First-principles data

SCAN predicts that PbCuH4 (P4/mmm, No. 123) (same cell size and shape as PbCdH4) has a D(E) averaged from about 0.2 eV below to about 0.2 eV above E_F of 0.316 states/eV per atom.
PBEsol gives Zr4CP4 (I4/mmm, No. 139) (+1.5% biaxial strain parallel to (001), zero out-of-plane strain) a lowest optical-branch frequency at the BZ center (negative for an imaginary mode) of 35.38 cm^-1.
PET-MAD-S 1.6 (machine-learned potential) gives Na2TiCrO6 (P4/mmm) a lowest optical-branch frequency at the BZ center (negative for an imaginary mode) of -460.4 cm^-1.
r2SCAN+rVV10 predicts that MoIrCoNi (Pmmm, No. 47) has a D(E) averaged from about 0.2 eV below to about 0.2 eV above E_F of 0.984 states/eV per atom and an average Fermi velocity of 2.587 10⁵ m/s.